Calculated properties

- corundum-type Ga₂O₃, N-on-O substitution, q = +5, N relaxed off-site to a vacancy–interstitial-like geometry, no electron–phonon scattering, isotropic average: PBEsol (partly with r2SCAN force constants) + T-matrix and Boltzmann transport (remark: the same calculation in r2SCAN missed its lab check on dopants that give free carriers; the defect's scattering is probably a little low) threshold defect concentration (lowering the lattice thermal conductivity at 300 K by 10%) 1.4e+19 cm⁻³, threshold defect concentration (lowering the lattice thermal conductivity at 300 K by 50%) 2.3e+20 cm⁻³
- beta-Si₃N₄, Au at an interstitial site, q = +1, w/o free-carrier scattering, directional avg.: HSE06 (partly with r2SCAN force constants) + T-matrix and Boltzmann transport (remark: the same calculation in r2SCAN missed its lab check on dopants that give free carriers; the defect's scattering is probably a little low; this method makes the pure crystal's conductivity far too high; a defect's relative effect may be much too large) threshold defect concentration (lowering the lattice thermal conductivity at 300 K by 10%) 5.9e+18 cm⁻³, threshold defect concentration (lowering the lattice thermal conductivity at 300 K by 50%) 1.5e+20 cm⁻³
- zinc-blende ZnSe [F4̄3m], In-on-Zn substitution, defect charge +1, carrier-phonon scattering not included: r2SCAN + T-matrix and Boltzmann transport (remark: this method missed its lab check on dopants that give free carriers; the defect's scattering is probably a little low) threshold defect concentration (lowering the lattice thermal conductivity at 300 K by 10%) 7e+19 cm⁻³
- ZnInGaO₄ [R3m], O vacancy, ordered structure, O site coordinated by 1 Ga and 3 Zn, neutral charge state, directionally averaged: HSE06 (partly with r2SCAN force constants) + T-matrix and Boltzmann transport (remark: the same calculation in r2SCAN missed its lab check; the real, disordered material conducts heat much less well; a lower structure may have been missed; this charge state may not be the stable one) threshold defect concentration (lowering the lattice thermal conductivity at 300 K by 10%) 3.7e+19 cm⁻³, threshold defect concentration (lowering the lattice thermal conductivity at 300 K by 50%) 8.8e+20 cm⁻³